crystal & system & theory & remark & core-level W 4f7/2 binding energy (from the Fermi level, calibrated to one measured line) [eV] & core-level W 4f7/2 binding-energy shift (relative to the substrate's own line) [eV] \\
\hline
bare W(110) & surface W atom (bonded to 10 W, and to Cl of the adsorbate; level with the adsorbate-free surface's top heavy atom; one of 2 alike) beside reacted ClF3 (split into Cl (on W) and 3 × F (on W)), coverage 0.88 per nm² & PBEsol ΔSCF on r²SCAN+rVV10 geometries & its lab check passed, but had no case like this; other products may be lower & 31.22 & -0.17 \\